First-principles data

Crystal, Space group, Case, Method, Remark, Result
α-cristobalite SiO2(101) surface with 4.9 single silanol groups per nm², -, "band of the O-H stretch of weakly hydrogen-bonded OH bonded to Si (the higher in wavenumber of 2 such; 2 modes per cell) at the reacting site after the step O-H* + HfCl4 → O-HfCl3* + HCl, cell covering 1.6 square nanometres", rev-vdW-DF2, not checked against measurements; the product may have lower forms, infrared band strength per cell for out-of-plane polarisation 77 km/mol
bond scission of adsorbed CF3CO that gives CF2CO* and F* on ruthenium (0001), -, -, harmonic transition-state theory on rev-vdW-DF2, this method missed its lab check on barriers, "log10 of the rate constant of the forward reaction in s⁻¹ at 200 °C 5.2; log10 of the rate constant of the forward reaction in s⁻¹ at 300 °C 6.5; log10 of the rate constant of the forward reaction in s⁻¹ at 400 °C 7.5; log10(k_rev/s⁻¹) at 300 °C, per site at unit coverages 2.1"
the gas-phase ion-pair formation e⁻ + LaOF → LaO⁺ + F⁻ + e⁻, -, -, r2SCAN-D4//ωB97X-D3(BJ), not checked against measurements, thermochemical threshold at 0 K 8.13 eV
"InGaZnO4 (amorphous, quench rate = 270 K/ps)", -, "O atom (bonded to 2 In and 1 Zn; to 3 In and 2 Zn without the defect; 3.19 Å from the defect) at an O vacancy (charge +2; the missing O was bonded to 3 In and 1 Zn; nearest metals In at 1.8 Å, Zn at 2.2 Å, In at 2.4 Å, In at 2.6 Å and Zn at 3.3 Å)", HSE06 on r2SCAN geometries, such values missed their lab check; a learned potential made the glass; includes a lasting rearrangement of the glass, nuclear quadrupole coupling constant C_Q of ¹⁷O 3.57 MHz
Rh(cyclo-C(CHCH3)CHCHCHCH)(CO)2 adsorbed on the Rh(111) surface, -, -, rev-vdW-DF2, "this method missed its lab check; a ligand is bound by another atom than usual; some starts fell apart, so it may be short-lived", "ΔE_form (ref. Rh(s), CH4(g), H2O(g), H2(g)) 7.57 eV"
"Si(111), with one H on each top Si atom", -, "etch step (*Si)SiHCl2 → *SiCl + SiHCl(g) (SiHCl leaving), 1.15 nm² cell", r2SCAN+rVV10, this method missed its lab check on desorption, rxn energy (to sep. products) 2.56 eV
Mo_6 cluster on monolayer WSe2, -, before reaction with the surface, rev-vdW-DF2, the same calculation in r2SCAN+rVV10 missed its lab check, energy of the heaped or upright form less the flat-lying form -2.03 eV
cubic BAs, F-43m, "Fe on B's site, neutral, 1 unpaired electron, 1e20 defects/cm³", PBEsol (partly with r2SCAN force constants) + T-matrix and Boltzmann transport, "the same calculation in r2SCAN missed its lab check; leaves out scattering by the defect's spin or reorientation; rough, as its spin state depends on the k-points", average rate of phonon scattering by defects at 1.5 THz 200 ns⁻¹; average rate of phonon scattering by defects at 2 THz 330 ns⁻¹; average rate of phonon scattering by defects at 3 THz 60 ns⁻¹; average rate of phonon scattering by defects at 4 THz 130 ns⁻¹; average rate of phonon scattering by defects at 6 THz 71 ns⁻¹; average rate of phonon scattering by defects at 8 THz 52 ns⁻¹